DFT results

gaseous BH3(NMe3), name: trihydrido(trimethylamine)boron
functional: ωB97M-V without VV10//ωB97X-D3(BJ)
remark: not checked against measurements
mean static electronic polarizability: 9.87 Å³

gaseous InCpCl2, name: dichloro(cyclopentadienyl)indium
functional: ωB97M-V without VV10//ωB97X-D3(BJ)
remark: not checked against measurements
mean static electronic polarizability: 17.8 Å³

gaseous CrOCl4, name: tetrachlorooxochromium
functional: ωB97M-V without VV10//ωB97X-D3(BJ)
remark: not checked against measurements; spin-contaminated
mean static electronic polarizability: 15.2 Å³

gaseous SeHCl, name: chlorohydridoselenium
functional: ωB97M-V without VV10//ωB97X-D3(BJ)
remark: not checked against measurements
mean static electronic polarizability: 6.54 Å³

gaseous BCl2(OtBu), name: (tert-butoxy)dichloroborane
functional: ωB97M-V without VV10//ωB97X-D3(BJ)
remark: not checked against measurements
mean static electronic polarizability: 14.2 Å³

gaseous BiOF, name: fluorooxobismuth
functional: ωB97M-V without VV10//ωB97X-D3(BJ)
remark: not checked against measurements
mean static electronic polarizability: 6.23 Å³

gaseous SiCl3(NCO), name: trichloro(isocyanato)silane
functional: ωB97M-V without VV10//ωB97X-D3(BJ)
remark: not checked against measurements
mean static electronic polarizability: 12.5 Å³

gaseous SnCl2(OH)2, name: dichlorodihydroxotin
functional: ωB97M-V without VV10//ωB97X-D3(BJ)
remark: not checked against measurements
mean static electronic polarizability: 10.8 Å³

gaseous SnF(NH2)3, name: triamidofluorotin
functional: ωB97M-V without VV10//ωB97X-D3(BJ)
remark: not checked against measurements
mean static electronic polarizability: 9.47 Å³

gaseous RhMe(CO)4, name: tetracarbonyl(methyl)rhodium
functional: ωB97M-V without VV10//ωB97X-D3(BJ)
remark: not checked against measurements
mean static electronic polarizability: 16.3 Å³

gaseous SiOI2, name: diiodooxosilicon
functional: ωB97M-V without VV10//ωB97X-D3(BJ)
remark: not checked against measurements
mean static electronic polarizability: 14.3 Å³

gaseous BiMe, name: methylbismuth
functional: ωB97M-V without VV10//ωB97X-D3(BJ)
remark: not checked against measurements
mean static electronic polarizability: 9.67 Å³

gaseous SiMe(OSiH3), name: methyl(siloxo)silicon
functional: ωB97M-V without VV10//ωB97X-D3(BJ)
remark: not checked against measurements
mean static electronic polarizability: 11.3 Å³

gaseous SF5Br, name: bromopentafluorosulfur
functional: ωB97M-V without VV10//ωB97X-D3(BJ)
remark: not checked against measurements
mean static electronic polarizability: 7.67 Å³

gaseous Pt(CO)2(SMe2), name: dicarbonyl(dimethyl sulfide)platinum
functional: ωB97M-V without VV10//ωB97X-D3(BJ)
remark: not checked against measurements
mean static electronic polarizability: 17.4 Å³

gaseous Nb(SH)4, name: tetrakis(sulfanyl)niobium
functional: ωB97M-V without VV10//ωB97X-D3(BJ)
remark: not checked against measurements
mean static electronic polarizability: 20.2 Å³

gaseous Mo(C4H6)(CO)4, name: (butadiene)tetracarbonylmolybdenum
functional: ωB97M-V without VV10//ωB97X-D3(BJ)
remark: not checked against measurements
mean static electronic polarizability: 22.7 Å³

gaseous ZrCl2(OMe), name: dichloro(methoxo)zirconium
functional: ωB97M-V without VV10//ωB97X-D3(BJ)
remark: not checked against measurements
mean static electronic polarizability: 13.7 Å³

gaseous tBuSH, name: tert-butanethiol
functional: ωB97M-V without VV10//ωB97X-D3(BJ)
remark: not checked against measurements
mean static electronic polarizability: 11.0 Å³

gaseous Ru(chd)(CO), name: carbonyl(1,3-cyclohexadiene)ruthenium
functional: ωB97M-V without VV10//ωB97X-D3(BJ)
remark: not checked against measurements
mean static electronic polarizability: 17.1 Å³

gaseous SnMe3Cl, name: chlorotrimethyltin
functional: ωB97M-V without VV10//ωB97X-D3(BJ)
remark: not checked against measurements
mean static electronic polarizability: 13.8 Å³

gaseous SiMe4, name: tetramethylsilane
functional: ωB97M-V without VV10//ωB97X-D3(BJ)
remark: not checked against measurements
mean static electronic polarizability: 11.6 Å³

gaseous FeH(CO)3, name: tricarbonylhydridoiron
functional: ωB97M-V without VV10//ωB97X-D3(BJ)
remark: not checked against measurements
mean static electronic polarizability: 11.6 Å³

gaseous SiCl3, name: silicon trichloride
functional: ωB97M-V without VV10//ωB97X-D3(BJ)
remark: not checked against measurements
mean static electronic polarizability: 10.3 Å³

gaseous N2H, name: diazenyl radical
functional: ωB97M-V without VV10//ωB97X-D3(BJ)
remark: not checked against measurements
mean static electronic polarizability: 2.50 Å³

gaseous TeO2Br2, name: dibromodioxotellurium
functional: ωB97M-V without VV10//ωB97X-D3(BJ)
remark: not checked against measurements
mean static electronic polarizability: 13.5 Å³

gaseous SiMeI3, name: triiodo(methyl)silane
functional: ωB97M-V without VV10//ωB97X-D3(BJ)
remark: not checked against measurements
mean static electronic polarizability: 21.2 Å³

gaseous Ru(C4H6)(CO), name: (butadiene)(carbonyl)ruthenium
functional: ωB97M-V without VV10//ωB97X-D3(BJ)
remark: not checked against measurements
mean static electronic polarizability: 14.5 Å³

gaseous Cr(OH), name: hydroxochromium
functional: ωB97M-V without VV10//ωB97X-D3(BJ)
remark: not checked against measurements
mean static electronic polarizability: 8.81 Å³

gaseous Ru(OH)4, name: tetrahydroxoruthenium
functional: ωB97M-V without VV10//ωB97X-D3(BJ)
remark: not checked against measurements
mean static electronic polarizability: 8.62 Å³

gaseous Bi(SiH3)2, name: bis(silyl)bismuth
functional: ωB97M-V without VV10//ωB97X-D3(BJ)
remark: not checked against measurements
mean static electronic polarizability: 16.8 Å³

gaseous Ge(vinyl), name: vinylgermanium
functional: ωB97M-V without VV10//ωB97X-D3(BJ)
remark: not checked against measurements
mean static electronic polarizability: 10.4 Å³